At the PET-OMat-S (machine-learned potential) level, CaAl2HfO6 (space group Imm2) (at 12 GPa) shows a volume of 9.6 Å³ per atom. According to DFT (PBEsol), HfTi7N8 (space group P2/m) (-1% biaxial strain in the (100) plane) has a volume of 9.5 Å³ per atom.